With PET-OMat-S (machine-learned potential), we obtain for Hf3Ti3Ge2Si [P-62m, no. 189] a volume of 17.7 Å³/atom. Calculations on Sn3Si2 [Imma, no. 74] with HSE yield a volume of 28.4 Å³/atom. With GGA-PBEsol, we obtain for a film, in (100) orientation, of YAl3O6 (thickness ≈ 10 Å, indices referred to the ordered cell, Lu substituted for the outermost Al) an ionization energy of 2.11 eV. With PET-OMat-S (machine-learned potential), we obtain for MgRuIrSn [F-43m] a volume of 15.9 Å³/atom. With GGA-PBEsol, we obtain for LaIr3Ni2 [P6/mmm] a density of states within about 0.4 eV of the Fermi level of 0.927 states/eV per atom. With HSE, we obtain for In substituting for Hg in AgHg2AlTe4 [I-42m] (25% In) a calculated widest gap near the Fermi level of 0.656 eV and a calculated gap between filled and empty levels of 0.000 eV. With MGGAC, we obtain for a neutral missing hydrogen atom in CsB3H3 [Fm-3m, no. 225] (supercell of 28 atoms) a calculated widest gap near the Fermi level of 2.331 eV and a calculated gap between filled and empty levels of 2.331 eV. With GGA-PBEsol, we obtain for a neutral Te interstitial in HgZnSeTe [P3m1] (32-atom cell, from the pure elements) a formation energy of 2.81 eV. Calculations on a (101)-oriented HfTa2Ge2 surface [P4/mbm, no. 127] (thickness t = 12.5 Å) with GGA-PBEsol yield a surface energy of 2.48 J/m2. With DFT-LDA, we obtain for a (110)-oriented Mn3Pt2Ni5 surface [Pmmm, no. 47] (thickness t = 4.2 Å) a work function of 4.94 eV. Calculations on Ni3Co2Pt [Pm, no. 6] with EAM (force field) yield a volume of 11.4 Å³/atom. Calculations on a (010)-oriented PtNiGe2 surface [P21/m, no. 11] (thickness t = 3.6 Å) with GGA-PBEsol yield a work function of 4.95 eV. With MS1, we obtain for the (110) surface of Ba2AuP [Fm-3m] (16.5 Å film) an ionization energy of 2.99 eV. Calculations on RhCu2Al3 [P-3m1, no. 164] with GGA-PBEsol yield a volume of 13.0 Å³/atom. With HISS+SOC, we obtain for a (110)-oriented MoPt2Ag surface [P4/mmm, no. 123] (thickness t = 5.9 Å) a work function of 4.79 eV. With vdW-DF-C09, we obtain for MoCu5 [P2/m, no. 10] a density of states within about 0.4 eV of the Fermi level of 0.550 states/eV per atom.